Computed values

crystal & symmetry & method & remark & formation energy [eV/atom] \\
\hline
CuReS2Se2 & P3m1, trigonal & DFT (LDA) & doubtful: it includes the strain energy of another functional's geometry & -0.1 \\